First-principles data

| formula | system | method | remark | segregation energy from the film's middle (negative if favorable) [eV per Sn] |
|---|---|---|---|---|
| freestanding (001)-oriented monoclinic ZrO2 (P21/c) thin film with a thickness of 6 cation layers | 2×1 lateral cell (54 Å²), no adsorbates, 1 substitutional Sn at Zr sites, dopants in cation layer 1 from the surface | LDA on r²SCAN+rVV10 geometries | the same calculation in r2SCAN+rVV10 missed its lab check | -0.162 |